Simulation summary

Formula, Symmetry, System, Theory, Result
YFe₂SiC, Cmcm, -, DFT-r2SCAN, Y 4d projected DOS at the Fermi level (states/eV per Y atom) 0.27; Fe 3d projected DOS at the Fermi level (states/eV per Fe atom) 0.52; Si 3p projected DOS at the Fermi level (states/eV per Si atom) 0.18; C 2p projected DOS at the Fermi level (states/eV per C atom) 0.15
Ir₂NbGa, P4/mmm, Mössbauer signal from 193Ir nuclei, DFT-r2SCAN, iridium isomer shift referenced to metallic iridium 0.24 mm/s
Ba₂YO₄, I4/mmm, -, DFT-r2SCAN, mean-field transition temperature TMF 310 K; ΘCW 310 K; bandwidth of the spin-wave dispersion 617 meV
SrMg₃Pd₂, P6/mmm, -, DFT-r2SCAN, volume per atom 22 Å³/atom